Simulation summary

[RPBE] a regular Si-Si bond near the interface of SiO2 on relaxed Si0.25Ge0.75(001), 0.7 Å into the Si0.25Ge0.75 from interface 2, total charge 0, reaction: Si-Si + NH3 → Si-NH2 + H-Si (remark: one path at one site in one model; an end point may not be fully relaxed; the path dips below its start; not checked against measurements): formation energy of the initial state from the neutral site and gas-phase NH3 = 1.34 eV
[DFT (r2SCAN)] amorphous InZnO_x (In/Zn = 1/1), O atom (neighbours Zn at 2.04 Å (which has 5 O), In at 2.11 Å (6 O), In at 2.18 Å (3 O), In at 2.23 Å (6 O); 3.4 Å from the defect) at an O vacancy (charge 0; the missing O was bonded to 2 In and 2 Zn; nearest metals In at 1.4 Å, Zn at 1.7 Å, In at 2.6 Å, Zn at 2.7 Å and Zn at 3.0 Å) (remark: such values missed their lab check; a learned potential made the glass; it may ionize in a larger cell): oxygen-17 quadrupolar coupling C_Q = 2.03 MHz, electric field gradient asymmetry parameter = 0.35
[DFT (r2SCAN)] rutile TiO2 (space group P42/mnm, tetragonal), ruthenium dopant on a titanium site, total magnetic moment 2 μB for q = +2 and 3 μB for q = +1 (remark: depends on the cell's size; the host also self-traps holes; from an extrapolated curve; such barriers missed their lab check, and real ones can be far lower): E_b,p (classical, CC diagram, q = +1 before capture) = 0.07 eV, Marcus-theory energy barrier to hole capture, initial charge +1 = 0.08 eV
[r²SCAN+rVV10] a rearranged form of bare monoclinic ZrO2(001), after adsorbing 5.6 HF per nm², 1.07 nm² cell (remark: a rebuilt layer, which a real surface needn't reach): avg. Bader partial charge prior to modification, surface O binding 1 added H = -1.26 e, post-modification mean Bader charge of surface O bound to 1 added H = -1.31 e, pre-modification average O–Zr back-bond distance (bonds that remain unbroken) at surface O sites that bind 1 added H = 1.970 angstrom, mean O–Zr back-bond length after modification, intact back bonds of surface O bonded to 1 added H = 2.181 angstrom
[r²SCAN on HSE06 geometries] rutile SnO2, technetium dopant on a tin site, charge +2, spin 1/2, about D2h symmetry, nucleus: O with 1 Tc at 1.89 Å and 2 Sn at 2.21 Å, 1.89 Å from the atom with the most spin, mean of 2 alike (remark: in a test radical the isotropic part was over 25% off the all-electron value): ¹⁷O isotropic hyperfine coupling constant = 2.14 MHz, ¹⁷O anisotropic HFCC A_aniso (A∥ = A_iso + 2A_aniso) = 2.32 MHz
[rev-vdW-DF2] a 2-atom Nb cluster on bare monoclinic HfO2(-111), lowest form found, unreacted with the surface (remark: the same calculation in r2SCAN+rVV10 missed its lab check; rests on an intact structure that is metastable against reacting with the surface): E_b = [n E_adatom/slab − E_cluster/slab − (n − 1) E_slab]/n = 1.56 eV, detachment energy of one atom to an isolated adatom = 3.13 eV
[optB88-vdW//rev-vdW-DF2] SiH3CH3 adsorbed on Si-terminated PtSi(011) (axes b < a < c) precovered with 6.3 Cl per nm², 1.58 nm² cell (remark: the same calculation in rev-vdW-DF2 missed its lab check on clean surfaces; the surface itself rearranges): ΔE_ads (negative for stable adsorption) = -0.32 eV, change in adsorption energy relative to the clean surface (positive = weaker binding) = 0.06 eV
[RPBE//rev-vdW-DF2] dissociation of adsorbed HCHO into adsorbed CH2 and O on the Hf/N-terminated HfN(100) surface: activation energy from the adsorbed reactant = 0.88 eV, transition-state energy relative to the gas-phase reactant = -1.00 eV
[DFT (r2SCAN)] TiN (space group Fm-3m, cubic), C trapped at a vacancy of Ti, C in 1-fold N coordination, displaced host N, vacancy-formation cost included, C sourced from CH4 → H2 release, removed Ti to elemental Ti (remark: not checked against measurements): solution energy without ZPE correction = 8.82 eV, solution energy E_sol including zero-point energy = 8.31 eV
[HSE06 ΔSCF on r²SCAN+rVV10 geometries] amorphous SiO2 with 4.1 OH per nm², Cl atom (in Cl3Nb; bonded to Nb; accepting an H bond from O; Cl-Nb 2.34 Å; one of 2 alike) of the adsorbed product of the step O-H* + O-NbCl4* → (O)2NbCl3* + HCl (earlier: NbCl5 binds at O-H and loses Cl as HCl), coverage 0.69 per nm² (remark: its lab check passed, but had no case like this; one small patch, and a learned potential made the glass; the surface is metastable, as it has a lower form; the product may have lower forms): binding energy E_b of the chlorine 2p3/2 level with respect to the vacuum level of the surface without adsorbates (calibrated to one measured line) = 205.38 eV
[G0W0@ωB97X-D3(BJ)//ωB97X-D3(BJ)] gaseous Sb(NEtMe)2(OH), name: bis(ethylmethylamido)(hydroxo)antimony: binding energy of the occupied level numbered 1 from the HOMO, degenerate sets counted once = 8.1 eV
[DD-PBE0 on HSE06 geometries] bixbyite In2O3 (space group Ia-3), C on O's site next to Sn on In's site, charge 0, spin 1/2, on the In site with 6 O at a mean 2.18 Å, about C1 symmetry, nucleus: O with 4 In at 2.12 to 2.32 Å, 2.98 Å from the atom with the most spin: ¹⁷O isotropic hyperfine coupling constant = -19.4 MHz, ¹⁷O anisotropic HFCC A_aniso (A∥ = A_iso + 2A_aniso) = -8.28 MHz, C_Q(¹⁷O) = 3.17 MHz, integrated spin magnetization in the atom's Voronoi volume = 0.045 electrons
[hybrid DFT (HSE06)] cubic Y2O3 (space group Ia-3, cubic), antimony dopant on an yttrium site, Y site surrounded by 6 O atoms averaging 2.28 Å away, m_tot(q = +2) = 0 μB, m_tot(q = +1) = 1 μB (remark: one charge is never the lowest (negative U); the host also self-traps holes; such barriers missed their lab check, and real ones can be far lower): E_b,p (classical, CC diagram, q = +1 before capture) = 0.65 eV, Marcus-theory energy barrier to hole capture, initial charge +1 = 0.81 eV
[DFT (r2SCAN)] Bi (space group R-3m), cleavage on the (11-20) plane, A7 structure (remark: this method missed its lab check; may depend on the slab's thickness; leaves out plastic flow and lattice trapping): Griffith fracture toughness K_Ic (min. over crack front orientations) = 0.177 MPa m^0.5, highest mode-I Griffith critical stress intensity K_G among all crack-front directions = 0.223 MPa m^0.5
[PBE0-D3(BJ)//ωB97X-D3(BJ)] gaseous Ir(CH3O)3F3 (remark: the doublet is spin-contaminated, so the true gap may be twice this; strong spin-orbit coupling is left out): relative energy of the doublet state with respect to the quartet = 17.5 kJ/mol
[hybrid DFT (HSE06)] Al2O3/Al0.25Ga0.75N(0001), O atom (bonded to 2 Al at 1.83 to 1.89 Å and 1 Ga at 1.91 Å; 2.5 Å from the defect's centre; 1.0 Å into the amorphous Al2O3 from the interface at the Ga face (0001) of Al0.25Ga0.75N) at an O vacancy (charge 0; 3.0 Å into the amorphous Al2O3 from the interface at the Ga face (0001) of Al0.25Ga0.75N) in a stack (remark: one small model of the interface; the glass has partly ordered): ground-state intrinsic atomic orbital charge q_IAO of O = -0.85 e
[ωB97X-D3(BJ)] gaseous BMe2(SiMe3), name: dimethyl(trimethylsilyl)borane: center–ligand internuclear distance R(B–C) = 1.571 angstrom, B–Si separation = 2.028 angstrom, carbon–boron–carbon angle = 120 degrees, narrowest C–B–Si angle = 119 degrees, θ_max(C–B–Si) = 122 degrees
[DD-PBE0] O_i in a-In-Ga-Zn-O (In:Ga:Zn = 3:2:1), site-averaged (remark: a learned potential made the glass; not checked against measurements; it may sooner change its charge at most sites; a lower hop is often missed): lowest single-hop barrier (charge 0, the O-O bond passes to another pair of O) = 1.50 eV
[r²SCAN+rVV10] adsorbed Mn cluster of size n = 6 on Ir(111), minimum-energy configuration found, non-reacted with the surface (remark: this method missed its lab check): E_b = [n E_adatom/slab − E_cluster/slab − (n − 1) E_slab]/n = 0.06 eV, detachment energy of one atom to an isolated adatom = 0.16 eV, cohesive energy per atom of the adsorbed cluster, including its bonding to the surface, vs. free atoms (positive = bound) = 4.01 eV, energy cost of dividing into two surface-bound clusters with 4 and 2 atoms = 0.39 eV, energy cost of dividing into two surface-bound clusters with 3 and 3 atoms = 0.18 eV
[r²SCAN + T-matrix and Boltzmann transport] α-Al2O3 (space group R-3c, rhombohedral), scandium dopant on an aluminum site, q = -1, spin 1/2, defects at 1×10²⁶ m⁻³, phonon-electron scattering omitted, mean over crystal directions (remark: this method missed its lab check on dopants that give free carriers; the defect's scattering is probably a little low; leaves out scattering by the defect's spin or reorientation): phonon thermal conductivity k_ph at 300 K for a Casimir length of 20 nm = 11.5 W/m-K, phonon thermal conductivity k_ph at 300 K for a Casimir length of 100 nm = 18.7 W/m-K, phonon thermal conductivity k_ph at 300 K for a Casimir length of 1000 nm = 27.8 W/m-K
[r²SCAN+rVV10 on rev-vdW-DF2 geometries] bare AlN(10-10), ordered monolayer of the alcohol C4H10O (R-OH → RO* + H*, R = butyl, H* on a surface anion), 3.24 molecules per nm², 1 per cell (remark: not checked against measurements): per-molecule reaction energy ΔE_r (from the uncoated surface and gaseous reactant, ΔE_r < 0 favorable) = -3.81 eV
[ωB97X-D3(BJ)] transition state of the gas-phase protolysis YCp3 + HCl → YCp2Cl + CpH, singlet PES: d(H–C) of the forming bond = 1.52 angstrom, Mayer bond index for the forming H-C bond = 0.29
[r²SCAN+rVV10] wurtzite AlN alloyed with Sr and Si at 4.17% and 4.17% of the cation sites, respectively, fully relaxed, one Al44Sr2Si2N48 SQS, lowest unconstrained polarization switching pathway found for 48 f.u.: volume per cation site at the transition state = 21.76 Å^3, transition-state c/a ratio = 1.629, calculated E_g (at the transition state) = 3.4 eV
[r²SCAN+rVV10] one HF molecule on free-standing monolayer h-BN with a ten-atom hole (two fused rings) whose 8 rim atoms each carry one H, the relaxed defect's two sides differ, and one is called the upper, at the transition state for passing through: average in-plane displacement of the opening's nearest atoms away from the guest = 0.05 angstrom